Simulation summary

[DFT-r2SCAN] wurtzite GaN [P63mc], Al on Ga's site next to B on Ga's site, charge +1, Cs symmetry, local vibrational mode: the 6th highest of 10 found about its light atoms, in a phonon gap (remark: further local modes may be missing): inclination to the c axis of the motion of the boron atom in the defect = 11 degrees